Computed values

According to PBEsol, SSbTe [P-1, No. 2] has a maximum phonon frequency at Γ (simulation cell) of 317.4 cm-1.
According to HSEsol, K2PdS2 [Cmc21, No. 36] has a calculated VBM–CBM gap of 2.3 eV.
At the rVV10 level, AuIn3Pd2 [P4/mmm, No. 123] shows a formation enthalpy of -0.3 eV atom⁻¹.
According to LC-ωPBE, BeMgS4Zn2 [P3m1, No. 156] has a volume of 19 Å3/atom.
According to PBE0, Sr3VPO8 [R3m] (at 5 GPa) (remark: without LO-TO splitting) has a top zone-centre optical mode of 1072 cm-1.
According to r2SCAN, As2Ir2Sr [I4/mmm, No. 139] has a compression modulus of 100 GPa.
At the HSE06 level, Pb3MgS2Se2 [R-3m] shows a calculated VBM–CBM gap of 0.7 eV.
According to HSE06+BSE, KGaO2 [I-42d] has a lowest direct exciton binding energy of 0.556 eV, a lowest bright exciton energy of 4.290 eV and a refractive index at λ = 589 nm from the Bethe–Salpeter equation of 1.842.